We ran PET-OMAD-S (machine-learned potential) on Al4PAs3 (space group R3m) and found that its elastic stiffness constant C44 is 32.46 GPa, its Poisson's ratio from the Hill-averaged bulk and shear moduli is 0.277, its Vickers hardness H_V from an empirical formula is 5.621 GPa, its isotropic aggregate V_P is 5.962 km s⁻¹, its polycrystalline shear wave velocity is 3.313 km s⁻¹ and its elastic-constant Debye temperature T_D is 390.5 K.